{"compound": "pseudomorphic Pt on clean MgO(100)", "method": "DFT (PBEsol)", "remark": "the same calculation in r2SCAN+rVV10 missed its lab check on wetting; the program warned about an electronic state", "binding energy per atom of the first monolayer against free atoms (positive if bound) [eV]": 4.15}
{"compound": "4H-silicon carbide", "system": "gold-for-silicon substitution, at the h site of Si, total magnetic moment 2 μ_B for q = -1 and 1 μ_B for q = -2", "method": "HISS", "remark": "such values missed their lab check", "relaxation energy (charge -1, from the geometry of charge -2) [eV]": 0.29, "Huang Rhys factor (charge -1, from the geometry of charge -2)": 6.8, "effective phonon energy (charge -1, along the -1/-2 configuration coordinate) [meV]": 34, "relaxation energy (charge -2, from the geometry of charge -1) [eV]": 0.29, "Huang Rhys factor (charge -2, from the geometry of charge -1)": 6.6, "effective phonon energy (charge -2, along the -1/-2 configuration coordinate) [meV]": 35}
{"compound": "clean (110)-oriented RuO2 surface", "system": "aniline adsorbed, 1.18 nm² periodic slab model", "method": "transition-state theory on rev-vdW-DF2//r²SCAN+rVV10", "remark": "this method missed its lab check on desorption; its electronic state is in doubt; r2SCAN+rVV10's magnetism here may be an artefact", "Arrhenius activation energy of molecular desorption (250 °C) [eV]": 2.18, "log10 of the rate constant of molecular desorption in s⁻¹ (150 °C)": -7.4, "log10 of the rate constant of molecular desorption in s⁻¹ (250 °C)": -2.4, "log10 of the rate constant of molecular desorption in s⁻¹ (350 °C)": 1.0, "log10 of the rate constant of molecular desorption in s⁻¹ (450 °C)": 3.4}
{"compound": "Al(CH3CH(CH2)CH3)Cp adsorbed on Al/Sc-terminated Al3Sc(111)", "method": "RPBE//rev-vdW-DF2", "remark": "the same calculation in rev-vdW-DF2 missed its lab check", "formation energy (against Al(s), CH4(g) and H2(g)) [eV]": 9.67}
{"compound": "Si-substituted rutile TiO2 (1 Si_Ti per 8-f.u. cell)", "system": "(110) film coherently strained to SnO2, space group P1, ideal rutile axes with a ≤ b", "method": "DFT (PBEsol)", "remark": "the same calculation in r2SCAN+rVV10 missed its lab check; for one orientation of the dopants; the cell is polar, so this may be a frozen ferroelectric's response; r2SCAN+rVV10 missed a lab check of how strain shifts anatase's soft mode; undoped rutile TiO2 comes out much too soft", "soft-mode frequency along a [cm-1]": 76, "soft-mode frequency along b [cm-1]": 110, "soft-mode frequency along c [cm-1]": 76, "soft-mode share of the ionic permittivity along a": 0.20, "soft-mode share of the ionic permittivity along b": 0.13, "soft-mode share of the ionic permittivity along c": 0.28}
{"compound": "gaseous WOCl", "system": "name: chlorooxotungsten", "method": "binary-encounter-Bethe (BEB) theory on Hartree-Fock orbitals with an ωB97M-V threshold", "remark": "not checked against measurements; Hartree-Fock's electronic state may differ from DFT's", "total electron-impact ionization cross section at 10 eV [Å²]": 0.0793, "total electron-impact ionization cross section at 12 eV [Å²]": 0.319, "total electron-impact ionization cross section at 15 eV [Å²]": 1.20, "total electron-impact ionization cross section at 20 eV [Å²]": 3.30, "total electron-impact ionization cross section at 30 eV [Å²]": 6.03, "total electron-impact ionization cross section at 50 eV [Å²]": 8.21}
{"compound": "dissociative attachment of a free electron to ReS3 (gas phase, products ReS2⁻ and S)", "method": "PBE0-D3(BJ)//ωB97X-D3(BJ)", "remark": "not checked against measurements", "thermochemical threshold energy at 0 K [eV]": 2.44}
{"compound": "the reaction IrCl(CO)3* + AlH3* → Ir(CO)3* + AlH3Cl* on Al/Ir-terminated IrAl(110)", "method": "rev-vdW-DF2", "remark": "this method puts whole depositions too far uphill; a bond is so stretched that an adsorbate may be little more than its pieces", "reaction energy (each species adsorbed separately) [eV]": -1.01}